Computed values

exchange reaction In(CH$_{3}$)$_{3}$(g) + SiCl$_{4}$(g) → In(CH$_{3}$)$_{2}$Cl(g) + SiCl$_{3}$CH$_{3}$(g)
functional: transition-state theory with Eckart tunneling on ωB97M-V//ωB97X-D3(BJ)
remark: not checked against measurements
base-10 logarithm of the high-pressure-limit probability of reaction per collision at 100 °C: -19.6
base-10 logarithm of the high-pressure-limit probability of reaction per collision at 200 °C: -16.8
base-10 logarithm of the high-pressure-limit probability of reaction per collision at 300 °C: -14.9
base-10 logarithm of the high-pressure-limit probability of reaction per collision at 400 °C: -13.5